Computed values

At the r2SCAN level, Ag5ZnGa6 in C2/m shows a unscreened plasma energy of free electrons of 8.23 eV, a least unscreened plasma energy over polarisations of 6.98 eV, a lowest plasmon of 11.51 eV, a plasmonic quality −ε1/ε2 at 633 nm of 1.5, a sunlight absorbed by an opaque piece of 16 % and a daylight through a 10 nm film of 19 %.

At the r2SCAN level, Pt₁₂Si₅ in #87 shows a unscreened plasma energy of free electrons of 3.26 eV, a plasmonic quality −ε1/ε2 at 633 nm of 0.01, a sunlight absorbed by an opaque piece of 44 %, a daylight through a 10 nm film of 23 % and a mean interband ε2 from 800 to 2500 nm of 34.

According to r2SCAN, Ag2Ga8Al in C2/m has a unscreened plasma energy of free electrons of 5.41 eV, a least unscreened plasma energy over polarisations of 4.73 eV, a lowest plasmon of 13.30 eV, a plasmonic quality −ε1/ε2 at 633 nm of 0.50, a sunlight absorbed by an opaque piece of 26 % and a daylight through a 10 nm film of 11 %.

According to r2SCAN, WPt₂Ge₃ in #26 has a unscreened plasma energy of free electrons of 3.57 eV, a least unscreened plasma energy over polarisations of 2.44 eV, a lowest plasmon of 19.94 eV, a sunlight absorbed by an opaque piece of 51 %, a daylight through a 10 nm film of 22 % and a width of hyperbolic range of 0.00 eV.

According to r2SCAN, HfIrAl₂ in #63 has a unscreened plasma energy of free electrons of 4.25 eV, a least unscreened plasma energy over polarisations of 2.94 eV, a lowest plasmon of 19.00 eV, a plasmonic quality −ε1/ε2 at 633 nm of 0.08, a sunlight absorbed by an opaque piece of 43 % and a daylight through a 10 nm film of 25 %.

At the r2SCAN level, ScMg₂Sb in #123 shows a unscreened plasma energy of free electrons of 4.18 eV, a lowest plasmon of 13.89 eV, a sunlight absorbed by an opaque piece of 44 %, a daylight through a 10 nm film of 30 % and a mean interband ε2 from 800 to 2500 nm of 26.

According to r2SCAN, NbPdPt in #63 has a unscreened plasma energy of free electrons of 5.43 eV, a least unscreened plasma energy over polarisations of 3.86 eV, a lowest plasmon of 11.85 eV, a sunlight absorbed by an opaque piece of 40 %, a daylight through a 10 nm film of 20 % and a width of hyperbolic range of 0.00 eV.

According to r2SCAN, LaCuP₂ in #129 has a unscreened plasma energy of free electrons of 4.89 eV, a least unscreened plasma energy over polarisations of 0.91 eV, a lowest plasmon of 15.40 eV, a sunlight absorbed by an opaque piece of 49 %, a daylight through a 10 nm film of 39 % and a width of hyperbolic range of 1.12 eV.

According to r2SCAN, GdIr3B2 in P6/mmm has a unscreened plasma energy of free electrons of 3.98 eV, a least unscreened plasma energy over polarisations of 3.78 eV, a lowest plasmon of 19.31 eV, a sunlight absorbed by an opaque piece of 51 %, a daylight through a 10 nm film of 25 % and a width of hyperbolic range of 0.00 eV.

At the r2SCAN level, Ca2Mg6Ge3 in P-62m shows a unscreened plasma energy of free electrons of 2.60 eV, a least unscreened plasma energy over polarisations of 2.01 eV, a lowest plasmon of 12.40 eV, a sunlight absorbed by an opaque piece of 50 %, a daylight through a 10 nm film of 20 % and a width of hyperbolic range of 0.00 eV.

At the r2SCAN level, TiNiP in Pnma shows a unscreened plasma energy of free electrons of 2.28 eV, a least unscreened plasma energy over polarisations of 1.99 eV, a sunlight absorbed by an opaque piece of 47 %, a daylight through a 10 nm film of 22 % and a mean interband ε2 from 800 to 2500 nm of 27.

According to r2SCAN, Mg₆Cu₆Zn in #191 has a unscreened plasma energy of free electrons of 6.42 eV, a least unscreened plasma energy over polarisations of 6.19 eV, a lowest plasmon of 10.86 eV, a plasmonic quality −ε1/ε2 at 633 nm of 1.5, a sunlight absorbed by an opaque piece of 19 % and a daylight through a 10 nm film of 22 %.

According to r2SCAN, BaAu₂AlGe in #129 has a unscreened plasma energy of free electrons of 4.57 eV, a least unscreened plasma energy over polarisations of 4.28 eV, a lowest plasmon of 11.66 eV, a sunlight absorbed by an opaque piece of 41 %, a daylight through a 10 nm film of 28 % and a width of hyperbolic range of 0.00 eV.

At the r2SCAN level, Ba₃Pd₄Al₂ in #12 shows a unscreened plasma energy of free electrons of 3.15 eV, a least unscreened plasma energy over polarisations of 2.04 eV, a lowest plasmon of 7.06 eV, a plasmonic quality −ε1/ε2 at 633 nm of 0.50, a sunlight absorbed by an opaque piece of 42 % and a daylight through a 10 nm film of 43 %.

According to r2SCAN, AgAu6Ga2 in Amm2 has a unscreened plasma energy of free electrons of 5.97 eV, a least unscreened plasma energy over polarisations of 5.73 eV, a plasmonic quality −ε1/ε2 at 633 nm of 1.1, a sunlight absorbed by an opaque piece of 25 %, a daylight through a 10 nm film of 24 % and a width of hyperbolic range of 0.00 eV.

According to r2SCAN, ordered ScHf₀.₅Ti₁.₅N₃ in #12 has a unscreened plasma energy of free electrons of 5.58 eV, a least unscreened plasma energy over polarisations of 5.39 eV, a lowest plasmon of 14.19 eV, a plasmonic quality −ε1/ε2 at 633 nm of 1.6, a sunlight absorbed by an opaque piece of 36 % and a daylight through a 10 nm film of 72 %.